Simulation summary

Formula & Space group & Case & Functional & Remark & Result \\
\hline
O vacancy with two H inside, in amorphous GaZnO (cation ratio Ga:Zn = 1:2) & - & EF = EC, 7 sampled sites capable of trapping electrons & HSE06 & a learned potential made the glass; not checked against measurements & site fraction with stable q = +2 57 %; site fraction with stable q = 0 43 % \\
an O vacancy holding two H in amorphous In-Ga oxide (In:Ga = 3:1) & - & mean over sites & HSE06 (relaxed in HSE06) + transition-state theory with r²SCAN prefactors & a learned potential made the glass; not checked against measurements; in r2SCAN it would probably ionise first at some sites & log10 rate constant (s⁻¹) at 100 °C for M–H → M′–H transfer over the lowest barrier, q = 0 2.8; log10 rate constant (s⁻¹) at 250 °C for M–H → M′–H transfer over the lowest barrier, q = 0 5.8; log10 rate constant (s⁻¹) at 400 °C for M–H → M′–H transfer over the lowest barrier, q = 0 7.5 \\
CH₃CHO(a) → CH₃CO(a) + H(a) on the Mo(110) facet & - & - & rev-vdW-DF2 & not checked against measurements & reaction energy with each species adsorbed separately -0.57 eV \\
one Re atom on free-standing monolayer 1T-HfS2 with two S vacancies, one in each face and as close as they can be & - & - & rev-vdW-DF2 on r²SCAN+rVV10 geometries & the same calculation in r2SCAN+rVV10 missed its lab check & energy at the global minimum site vs. adatom on the pristine sheet -1.33 eV; energy at the through-sheet saddle point with respect to an adatom on the defect-free sheet -0.33 eV \\
amorphous HfO2 with 6.7 OH per nm² & - & surface O atom (bonded to Hf, and to Mo of the adsorbate; 0.8 Å below the adsorbate-free surface's top heavy atom) beside intact adsorbed MoF6, coverage 0.84 per nm² & r²SCAN ΔSCF on r²SCAN+rVV10 geometries & its lab check passed, but had no case like this; one small patch, and a learned potential made the glass; partly dissociated, with a bond stretched by over 18%; a bond of the surface opens; less sure, as electrons probably drifted into a level that the hole pulls down & EB(O 1s) (adsorbate-free surface E_vac = 0, calibrated to one experimental line) 536.18 eV; O 1s binding energy shift relative to the substrate peak 1.84 eV; final-state (screening) contribution to the O 1s binding energy shift from the substrate line 0.03 eV \\
tetragonal Al₃V(211) surface & I4/mmm, No. 139 & outer planes as cut: Al/Al/V/Al at depths of 0.0/0.4/0.8/1.2 Å, axes: 3.8 × 3.8 × 8.3 Å & r²SCAN+rVV10//rev-vdW-DF2 & not checked against measurements & specific surface energy (at mid-range chemical potentials) 2.35 J/m2 \\
3.12 cat.% La + 3.12 cat.% Sc co-doped tetragonal Hf₀.₅Zr₀.₅O₂ (P42/nmc) with compensating O vacancies on 1.56% of O sites & - & zero stress, one Hf₁₅Zr₁₅LaScO₆₃ special quasirandom structure (SQS) & LDA & the same calculation in r2SCAN+rVV10 missed its lab check; the tetragonal cell is distorted, and is tetragonal only on average & ⟨ε^S⟩, static relative permittivity 33.3; smallest principal static relative permittivity, strain-clamped 22.1; intermediate principal static dielectric constant (strain-clamped) 37.2; greatest principal value of the static relative permittivity tensor at zero strain change 40.6 \\
amorphous indium gallium zinc oxide with an atomic ratio of In:Ga:Zn = 3:2:1 & - & Ga atom (neighbours O at 1.88, 1.88 and 1.92 Å; H at 1.66 Å; nearest metal In at 2.96 Å; 1.66 Å from the defect) at an O vacancy holding one H (charge 0; as H on metal; the missing O was bonded to 2 In, 1 Ga and 1 Zn; nearest metals Ga at 1.9 Å, In at 2.4 Å, Zn at 2.5 Å, In at 2.6 Å and In at 3.6 Å) & HSE06 on r²SCAN geometries & not checked against measurements; a learned potential made the glass; it may ionize in a larger cell; this method's Ga and In couplings were 30 to 70% too small in two measured radicals; the isotropic part lacks core polarization; this form is never the stable one in HSE06 & isotropic average Tr(A)/3 of the ⁶⁹Ga hyperfine tensor -76.0 MHz; smallest-magnitude principal component of the ⁶⁹Ga HFC tensor -39.0 MHz; intermediate-magnitude ⁶⁹Ga A-tensor principal component -93.0 MHz; principal ⁶⁹Ga hyperfine coupling constant of largest magnitude -97.0 MHz \\